| Formula | Space group | Functional | Wavenumber of the lowest-lying optical phonon at the Brillouin zone centre (negative if imaginary) [cm⁻¹] |
|---|---|---|---|
| Pt7W | Fm-3m | EAM (force field) | 50.56 |
| Ni3Pt2Co2 | R-3m | PET-OMat-S (machine-learned potential) | 43.78 |
| C8H7ClO2Ru | P-1 | rVV10 | 37.07 |
| HfWN | P4/nmm | PET-OMat-S (machine-learned potential) | 102.2 |
| AgAuMn | I4mm | PET-OMat-S (machine-learned potential) | 118.5 |
| Fe5CoMn6 | Immm | PET-OMat-S (machine-learned potential) | 141.2 |
| WSnS4 | R3m | rVV10 | 23.32 |
| SbS2H | R3m | HSE06+D3(BJ) | -81.25 |